DFT results

barium manganese scandium oxide (Ba₂MnScO₆) (space group Fm3̄m)
functional: r2SCAN+U
occupation n_2p per O atom: 5.1
mean energy of the filled oxygen 2p states measured from the Fermi level: -1.84 eV

W-Cr-Ni compound WCrNi₁₄ (space group P4/mmm)
functional: r2SCAN
occupation n_5d per W atom: 5.1
mean energy of the filled tungsten 5d states measured from the Fermi level: -3.89 eV
occupation n_3d per Cr atom: 5.0
mean energy of the filled chromium 3d states measured from the Fermi level: -2.54 eV
occupation n_3d per Ni atom: 8.8
mean energy of the filled nickel 3d states measured from the Fermi level: -2.23 eV

silver iron chloride (AgFe₂Cl₆) (space group C2)
functional: r2SCAN+U+rVV10
occupation n_4d per Ag atom: 9.9
mean energy of the filled silver 4d states measured from the valence band edge: -1.99 eV
occupation n_3d per Fe atom: 6.0
mean energy of the filled iron 3d states measured from the valence band edge: -5.11 eV
occupation n_3p per Cl atom: 5.6
mean energy of the filled chlorine 3p states measured from the valence band edge: -3.08 eV

PdClF3 (space group P1)
functional: r2SCAN+rVV10
occupation n_4d per Pd atom: 7.9
mean energy of the filled palladium 4d states measured from the Fermi level: -3.15 eV
occupation n_3p per Cl atom: 4.8
mean energy of the filled chlorine 3p states measured from the Fermi level: -2.29 eV
occupation n_2p per F atom: 5.5
mean energy of the filled fluorine 2p states measured from the Fermi level: -4.30 eV

ytterbium rhodium germanide (YbRhGe) (space group Pnma)
functional: r2SCAN
occupation n_4s per Ge atom: 1.2
mean energy of the filled germanium 4s states measured from the Fermi level: -9.17 eV
occupation n_4p per Ge atom: 2.7
mean energy of the filled germanium 4p states measured from the Fermi level: -3.18 eV

La-Ru compound La₂Ru (space group Pnma)
functional: r2SCAN
occupation n_5d per La atom: 2.0
mean energy of the filled lanthanum 5d states measured from the Fermi level: -1.71 eV
occupation n_4f per La atom: 0.2
mean energy of the filled lanthanum 4f states measured from the Fermi level: -1.70 eV
occupation n_4d per Ru atom: 7.4
mean energy of the filled ruthenium 4d states measured from the Fermi level: -1.98 eV

C26H24Cl2CoN8O10S2 (space group P-1)
functional: r2SCAN+rVV10
occupation n_3p per Cl atom: 1.4
mean energy of the filled chlorine 3p states measured from the valence band edge: -8.63 eV

potassium chromium fluoride (KCrF₄) (space group Cmcm)
functional: r2SCAN+U
occupation n_3p per K atom: 6.0
mean energy of the filled potassium 3p states measured from the valence band edge: -10.74 eV
occupation n_3d per Cr atom: 3.8
mean energy of the filled chromium 3d states measured from the valence band edge: -2.06 eV
occupation n_2p per F atom: 5.7
mean energy of the filled fluorine 2p states measured from the valence band edge: -3.40 eV

Sc-Cu-In compound Sc₃Cu₂In (space group P4/mmm)
functional: r2SCAN
occupation n_3d per Sc atom: 1.9
mean energy of the filled scandium 3d states measured from the Fermi level: -1.86 eV
occupation n_3d per Cu atom: 9.7
mean energy of the filled copper 3d states measured from the Fermi level: -3.37 eV
occupation n_5s per In atom: 1.2
mean energy of the filled indium 5s states measured from the Fermi level: -5.98 eV

ytterbium nickel hydride (YbNi₂H₆) (space group P6/mmm)
functional: r2SCAN
occupation n_5d per Yb atom: 1.9
mean energy of the filled ytterbium 5d states measured from the Fermi level: -4.44 eV
occupation n_4f per Yb atom: 13.6
mean energy of the filled ytterbium 4f states measured from the Fermi level: -0.70 eV
occupation n_3d per Ni atom: 8.8
mean energy of the filled nickel 3d states measured from the Fermi level: -2.18 eV

Sr-In compound Sr₃In₂ (space group C2/c)
functional: r2SCAN
occupation n_5s per In atom: 1.5
mean energy of the filled indium 5s states measured from the Fermi level: -5.11 eV
occupation n_5p per In atom: 3.2
mean energy of the filled indium 5p states measured from the Fermi level: -1.09 eV

Sc₁₁Sb₃O₂₄ (space group P1)
functional: r2SCAN
occupation n_2p per O atom: 5.0
mean energy of the filled oxygen 2p states measured from the valence band edge: -1.98 eV